aluminum nitride, Zn(Al), charge 0, spin 1/2, about C3v symmetry, nucleus: Al with 4 N at 1.89 to 1.90 Å, 2.89 Å from the atom with the most spin
functional: r2SCAN on HSE06 geometries
remark: the isotropic part lacks core polarization
a_iso(²⁷Al): 5.45 MHz
²⁷Al anisotropic hyperfine constant b (A∥ = a + 2b): 0.37 MHz